Simulation summary

rubidium praseodymium oxide (RbPrO2) (R-3m, rhombohedral) / r²SCAN+rVV10 (remark: 4f moments left out) / net spin moment: 0.00 μ_B/atom
K8Sr4Hg4BiSb3As4 (Pm) / r²SCAN+rVV10 / net spin moment: 0.00 μ_B/atom
sodium cobalt fluoride (Na2CoF4) (Pbam, orthorhombic) / r²SCAN (remark: the magnetic order is undecided) / net spin moment: 0.00 μ_B/atom
Ta3BC2 (Cmcm, orthorhombic) / r²SCAN / net spin moment: 0.00 μ_B/atom
Pt7I8Br6 (Pnnm, orthorhombic) / r²SCAN / net spin moment: 0.00 μ_B/atom
CrTe (Fm-3m) / r²SCAN / net spin moment: 2.00 μ_B/atom [experimental value: CrTe (P63/mmc): saturation moment per atom 1.25 μB (0 K)]
LiAuSb (P63/mmc) / GGA-PBEsol / net spin moment: 0.00 μ_B/atom
strontium lanthanum oxide (Sr3LaO4) (Pm-3m, cubic) / GGA-PBEsol / net spin moment: 0.00 μ_B/atom
γ2′-AuCd / r²SCAN / net spin moment: 0.00 μ_B/atom
SiSeS (C2/m, monoclinic) / r²SCAN / net spin moment: 0.00 μ_B/atom
normal spinel Mg2TiO4 / r²SCAN+U / net spin moment: 0.00 μ_B/atom
BaLaSbTe (P4/mmm, tetragonal) / r²SCAN / net spin moment: 0.00 μ_B/atom
Hf6Fe16Ga7 (I4/mmm) / r²SCAN (remark: the magnetic order is undecided) / net spin moment: 0.00 μ_B/atom
ZrNbO3N (P21, monoclinic) / HSE06 / net spin moment: 0.00 μ_B/atom
CaAu intermetallic (Pm-3m, cubic) / r²SCAN / net spin moment: 0.00 μ_B/atom
lanthanum iridium boride (LaIrB) (P42/mmc, tetragonal) / r²SCAN / net spin moment: 0.00 μ_B/atom
Nb3Au (Pm-3m) / r²SCAN / net spin moment: 0.00 μ_B/atom
ScTiRu2 intermetallic (P4/mmm, tetragonal) / GGA-PBEsol / net spin moment: 0.00 μ_B/atom
magnesium iodide (MgI2) (Ibam, orthorhombic) / HSE06 / net spin moment: 0.00 μ_B/atom
tungsten oxide (WO3) (P63cm, hexagonal) / HSE06 / net spin moment: 0.00 μ_B/atom
Ta2Nb2Re3 (I4/mmm) / GGA-PBEsol / net spin moment: 0.00 μ_B/atom
TaNbMo2C2N2 (Pmm2, orthorhombic) / r²SCAN / net spin moment: 0.00 μ_B/atom
lithium palladium hydride (LiPd3H4) (Cccm, orthorhombic) / r²SCAN / net spin moment: 0.00 μ_B/atom
Os2ZrSn intermetallic (Fm-3m, cubic) / r²SCAN / net spin moment: 0.00 μ_B/atom
barium tin sulfide (BaSn5S6) (Pmn21, orthorhombic) / r²SCAN+rVV10 / net spin moment: 0.00 μ_B/atom
scandium osmium carbide (Sc15Os5C19) (P-1, triclinic) / r²SCAN+rVV10 / net spin moment: 0.00 μ_B/atom
ZnSi2PN5 (Cm, monoclinic) / r²SCAN / net spin moment: 0.00 μ_B/atom
YZrONS (P3m1) / r²SCAN / net spin moment: 0.00 μ_B/atom
magnesium rhodium boride (Mg2Rh2B) (I4/mmm, tetragonal) / GGA-PBEsol / net spin moment: 0.00 μ_B/atom
yttrium indium nitride (YIn5N6) (P31m, trigonal) / r²SCAN / net spin moment: 0.00 μ_B/atom
LiTiOF3 (P21, monoclinic) / r²SCANh / net spin moment: 0.00 μ_B/atom
Cu3WSbTe3 (R3m, rhombohedral) / r²SCAN / net spin moment: 0.00 μ_B/atom